Crystal & Symmetry & Case & Theory & Defect formation enthalpy ΔH$_f$ [eV] \\
\hline
CdSnO2 & Pm & neutral O vacancy (site 6 of 6), 24-atom cell, from the pure elements & rev-vdW-DF2 & 3.0 \\
monoclinic Co$_4$Ni$_8$Y & C2/m, monoclinic & V$_{\mathrm{Ni}}^{×}$ center (14-fold site), 26-atom supercell, referenced to the pure elements & PBEsol & 1.7 \\